Calculated properties

| Compound | Case | Theory | TS bond length of the new B-O bond [Å] | TS bond length of the new Cl-Zn bond [Å] | Saddle-point distance R(B···Cl) of the bond broken in the reaction [Å] |
|---|---|---|---|---|---|
| bare wurtzite ZnO(10-10) | reaction BCl3 → BCl2* + Cl* (dissociative adsorption), slab area 1.34 nm² per cell | r²SCAN+rVV10 | 1.38 | 2.31 | 2.27 |